Computed values

Calculations on ScAuAl [P-62c] (r2SCAN structure) with LAK + Boltzmann transport with a constant mean free path (remark: not checked against measurements) yield a transverse orbital magnetoresistance Δρ/ρ (averaged over three axes, with field times mean free path at 100 T nm) of 3.4 %, a transverse orbital magnetoresistance Δρ/ρ (averaged over three axes, with field times mean free path at 1000 T nm) of 41 %, a longitudinal orbital magnetoresistance Δρ/ρ (averaged over three axes, with field times mean free path at 100 T nm) of 0.99 % and a longitudinal orbital magnetoresistance Δρ/ρ (averaged over three axes, with field times mean free path at 1000 T nm) of 8.5 %.
Calculations on Heusler Rh2CuSn [Fm-3m] (r2SCAN-relaxed structure) with PBEsol + Boltzmann transport with a constant mean free path (remark: not checked against measurements) yield a transverse orbital magnetoresistance Δρ/ρ (averaged over three axes, with field times mean free path at 100 T nm) of 0.43 %, a transverse orbital magnetoresistance Δρ/ρ (averaged over three axes, with field times mean free path at 1000 T nm) of 16 %, a longitudinal orbital magnetoresistance Δρ/ρ (averaged over three axes, with field times mean free path at 100 T nm) of 0.069 % and a longitudinal orbital magnetoresistance Δρ/ρ (averaged over three axes, with field times mean free path at 1000 T nm) of 1.7 %.
Calculations on Ca2AgSi3 [Fmmm] (r2SCAN structure, axes a < b < c) with HSE06 + Boltzmann transport with a constant mean free path (remark: not checked against measurements) yield a transverse orbital magnetoresistance Δρ/ρ (averaged over three axes, with field times mean free path at 100 T nm) of 0.69 %, a transverse orbital magnetoresistance Δρ/ρ (averaged over three axes, with field times mean free path at 1000 T nm) of 33 %, a longitudinal orbital magnetoresistance Δρ/ρ (averaged over three axes, with field times mean free path at 100 T nm) of 0.15 % and a longitudinal orbital magnetoresistance Δρ/ρ (averaged over three axes, with field times mean free path at 1000 T nm) of 2.6 %.
With HSE06 + Boltzmann transport with a constant mean free path, we obtain for tetragonal cesium copper selenide (CsCu4Se3) [P4/mmm] (r2SCAN-relaxed structure) (remark: not checked against measurements) a transverse orbital magnetoresistance Δρ/ρ (averaged over three axes, with field times mean free path at 100 T nm) of 0.93 %, a transverse orbital magnetoresistance Δρ/ρ (averaged over three axes, with field times mean free path at 1000 T nm) of 29 %, a longitudinal orbital magnetoresistance Δρ/ρ (averaged over three axes, with field times mean free path at 100 T nm) of 0.23 % and a longitudinal orbital magnetoresistance Δρ/ρ (averaged over three axes, with field times mean free path at 1000 T nm) of 3.0 %.
With HSE06 + Boltzmann transport with a constant mean free path, we obtain for trigonal lanthanum aluminum germanide (LaAl2Ge2) [P-3m1] (r2SCAN-relaxed structure) (remark: not checked against measurements) a transverse orbital magnetoresistance Δρ/ρ (averaged over three axes, with field times mean free path at 100 T nm) of 0.93 %, a transverse orbital magnetoresistance Δρ/ρ (averaged over three axes, with field times mean free path at 1000 T nm) of 35 %, a longitudinal orbital magnetoresistance Δρ/ρ (averaged over three axes, with field times mean free path at 100 T nm) of 0.56 % and a longitudinal orbital magnetoresistance Δρ/ρ (averaged over three axes, with field times mean free path at 1000 T nm) of 27 %.
With r²SCAN + spin-orbit coupling + Boltzmann transport with a constant mean free path, we obtain for hexagonal Lu-Pt-Sn compound LuPtSn [P-62m] (r2SCAN-relaxed structure) (remark: not checked against measurements) a transverse orbital magnetoresistance Δρ/ρ (averaged over three axes, with field times mean free path at 100 T nm) of 0.43 %, a transverse orbital magnetoresistance Δρ/ρ (averaged over three axes, with field times mean free path at 1000 T nm) of 15 %, a longitudinal orbital magnetoresistance Δρ/ρ (averaged over three axes, with field times mean free path at 100 T nm) of 0.14 % and a longitudinal orbital magnetoresistance Δρ/ρ (averaged over three axes, with field times mean free path at 1000 T nm) of 4.0 %.
Calculations on Y3Pt2Ga9 [Immm] (r2SCAN structure, axes a < b < c) with PBEsol + Boltzmann transport with a constant mean free path (remark: not checked against measurements) yield a transverse orbital magnetoresistance Δρ/ρ (averaged over three axes, with field times mean free path at 100 T nm) of 2.2 %, a transverse orbital magnetoresistance Δρ/ρ (averaged over three axes, with field times mean free path at 1000 T nm) of 53 %, a longitudinal orbital magnetoresistance Δρ/ρ (averaged over three axes, with field times mean free path at 100 T nm) of 0.96 % and a longitudinal orbital magnetoresistance Δρ/ρ (averaged over three axes, with field times mean free path at 1000 T nm) of 18 %.
Calculations on Ta2Si [I4/mcm] (r2SCAN structure) with PBEsol + Boltzmann transport with a constant mean free path (remark: not checked against measurements) yield a transverse orbital magnetoresistance Δρ/ρ (averaged over three axes, with field times mean free path at 100 T nm) of 3.0 %, a transverse orbital magnetoresistance Δρ/ρ (averaged over three axes, with field times mean free path at 1000 T nm) of 68 %, a longitudinal orbital magnetoresistance Δρ/ρ (averaged over three axes, with field times mean free path at 100 T nm) of 1.6 % and a longitudinal orbital magnetoresistance Δρ/ρ (averaged over three axes, with field times mean free path at 1000 T nm) of 27 %.
With LAK + Boltzmann transport with a constant mean free path, we obtain for tetragonal ZrSiTe [P4/nmm] (r2SCAN-relaxed structure) (remark: not checked against measurements; without dispersion, so weakly bound layers or chains may lie too far apart) a transverse orbital magnetoresistance Δρ/ρ (averaged over three axes, with field times mean free path at 100 T nm) of 3.4 %, a transverse orbital magnetoresistance Δρ/ρ (averaged over three axes, with field times mean free path at 1000 T nm) of 110 %, a longitudinal orbital magnetoresistance Δρ/ρ (averaged over three axes, with field times mean free path at 100 T nm) of 2.7 % and a longitudinal orbital magnetoresistance Δρ/ρ (averaged over three axes, with field times mean free path at 1000 T nm) of 58 %.
With r²SCAN + spin-orbit coupling + Boltzmann transport with a constant mean free path, we obtain for orthorhombic zirconium molybdenum germanide (ZrMoGe) [Pnma] (crystal structure from r2SCAN, cell edges b, a, c in order of increasing length) (remark: not checked against measurements) a transverse orbital magnetoresistance Δρ/ρ (averaged over three axes, with field times mean free path at 100 T nm) of 4.0 %, a transverse orbital magnetoresistance Δρ/ρ (averaged over three axes, with field times mean free path at 1000 T nm) of 90 %, a longitudinal orbital magnetoresistance Δρ/ρ (averaged over three axes, with field times mean free path at 100 T nm) of 1.1 % and a longitudinal orbital magnetoresistance Δρ/ρ (averaged over three axes, with field times mean free path at 1000 T nm) of 20 %.
With LAK + Boltzmann transport with a constant mean free path, we obtain for orthorhombic lithium barium silicide (Li2BaSi) [Pmmn] (crystal structure from r2SCAN, cell edges a, c, b in order of increasing length) (remark: not checked against measurements; its Fermi surface is small, so slight doping could change this greatly) a transverse orbital magnetoresistance Δρ/ρ (averaged over three axes, with field times mean free path at 100 T nm) of 2.8 %, a transverse orbital magnetoresistance Δρ/ρ (averaged over three axes, with field times mean free path at 1000 T nm) of 140 %, a longitudinal orbital magnetoresistance Δρ/ρ (averaged over three axes, with field times mean free path at 100 T nm) of 0.078 % and a longitudinal orbital magnetoresistance Δρ/ρ (averaged over three axes, with field times mean free path at 1000 T nm) of 0.74 %.
Calculations on orthorhombic Y-Ni-In compound Y11Ni4In9 [Cmmm] (geometry optimized at the r²SCAN level, axis convention c < a < b) with r²SCAN + Boltzmann transport with a constant mean free path (remark: not checked against measurements) yield a transverse orbital magnetoresistance Δρ/ρ (averaged over three axes, with field times mean free path at 100 T nm) of 4.8 %, a transverse orbital magnetoresistance Δρ/ρ (averaged over three axes, with field times mean free path at 1000 T nm) of 100 %, a longitudinal orbital magnetoresistance Δρ/ρ (averaged over three axes, with field times mean free path at 100 T nm) of 2.1 % and a longitudinal orbital magnetoresistance Δρ/ρ (averaged over three axes, with field times mean free path at 1000 T nm) of 24 %.
With r²SCAN + Boltzmann transport with a constant mean free path, we obtain for orthorhombic palladium phosphide (Pd3P) [Pnma] (geometry optimized at the r²SCAN level, axis convention c < a < b) (remark: not checked against measurements) a transverse orbital magnetoresistance Δρ/ρ (averaged over three axes, with field times mean free path at 100 T nm) of 2.1 %, a transverse orbital magnetoresistance Δρ/ρ (averaged over three axes, with field times mean free path at 1000 T nm) of 47 %, a longitudinal orbital magnetoresistance Δρ/ρ (averaged over three axes, with field times mean free path at 100 T nm) of 1.1 % and a longitudinal orbital magnetoresistance Δρ/ρ (averaged over three axes, with field times mean free path at 1000 T nm) of 20 %.
With PBEsol + Boltzmann transport with a constant mean free path, we obtain for ullmannite-type NiSbSe (r2SCAN-relaxed structure) (remark: not checked against measurements) a transverse orbital magnetoresistance Δρ/ρ (averaged over three axes, with field times mean free path at 100 T nm) of 1.2 %, a transverse orbital magnetoresistance Δρ/ρ (averaged over three axes, with field times mean free path at 1000 T nm) of 50 %, a longitudinal orbital magnetoresistance Δρ/ρ (averaged over three axes, with field times mean free path at 100 T nm) of 0.78 % and a longitudinal orbital magnetoresistance Δρ/ρ (averaged over three axes, with field times mean free path at 1000 T nm) of 28 %.
Calculations on orthorhombic platinum germanide (PtGe2) [Pnnm] (geometry optimized at the r²SCAN level, axis convention c < a < b) with PBEsol + Boltzmann transport with a constant mean free path (remark: not checked against measurements) yield a transverse orbital magnetoresistance Δρ/ρ (averaged over three axes, with field times mean free path at 100 T nm) of 1.8 %, a transverse orbital magnetoresistance Δρ/ρ (averaged over three axes, with field times mean free path at 1000 T nm) of 57 %, a longitudinal orbital magnetoresistance Δρ/ρ (averaged over three axes, with field times mean free path at 100 T nm) of 0.69 % and a longitudinal orbital magnetoresistance Δρ/ρ (averaged over three axes, with field times mean free path at 1000 T nm) of 16 %.
Calculations on YNiIn2 [Cmcm] (r2SCAN structure, axes a < c < b) with LAK + Boltzmann transport with a constant mean free path (remark: not checked against measurements) yield a transverse orbital magnetoresistance Δρ/ρ (averaged over three axes, with field times mean free path at 100 T nm) of 1.4 %, a transverse orbital magnetoresistance Δρ/ρ (averaged over three axes, with field times mean free path at 1000 T nm) of 27 %, a longitudinal orbital magnetoresistance Δρ/ρ (averaged over three axes, with field times mean free path at 100 T nm) of 0.38 % and a longitudinal orbital magnetoresistance Δρ/ρ (averaged over three axes, with field times mean free path at 1000 T nm) of 8.1 %.